r2SCAN meta-GGA run on rhombohedral Nb3SiP6O24 [R3] finished: nearest neighbours (P–O) = 1.51 Å, nearest neighbours (Si–O) = 1.76 Å, nearest neighbours (Nb–O) = 1.94 Å
r2SCAN meta-GGA run on orthorhombic ZnLaSi [Pmmm] finished: reflectance (450 nm) = 46 %, reflectance (550 nm) = 46 %, reflectance (633 nm) = 45 %, reflectance (650 nm) = 45 %
r2SCAN meta-GGA run on BaOsGa3 [Pm-3m] finished: field gradient Vzz (Ba) = 0.00 ×10²¹ V/m², field gradient Vzz (Os) = 0.00 ×10²¹ V/m², field gradient Vzz (Ga) = -22.7 ×10²¹ V/m², field gradient's asymmetry (Ga) = 0.00, quadrupole coupling size (Ga) = 94.0 MHz, highest NQR line (Ga) = 47.0 MHz
r2SCAN meta-GGA run on Li2TbSbS4 [P2/m] finished: electron mass (along b) = 0.22 m_e, electron mass (along c) = 0.54 m_e, electron mass (normal to the bc plane) = 5.5 m_e
r2SCAN meta-GGA run on tetragonal NpCa3N4 [I4/mmm] finished: mean Bader charge (Ca) = 1.45 e, mean Bader charge (Np) = 2.23 e, mean Bader charge (N) = -1.65 e
r2SCAN meta-GGA run on tetragonal NiCoBaGe2 [I-4m2] finished: nearest neighbours (Co–Ge) = 2.34 Å, nearest neighbours (Ni–Ge) = 2.34 Å, nearest neighbours (Ba–Ge) = 3.47 Å
r2SCAN+rVV10 run on As4Te3 [R-3m] finished: mean Bader basin volume (As) = 22.2 Å³, mean Bader basin volume (Te) = 30.4 Å³
r2SCAN meta-GGA run on orthorhombic RhY2Sb [Amm2], Mössbauer hyperfine parameters of 121Sb finished: isomer shift against InSb (Sb) = 1.88 mm/s, quadrupole coupling (Sb) = 3.50 mm/s, field gradient Vzz (Sb) = -7.98 ×10²¹ V/m², field gradient's asymmetry (Sb) = 0.02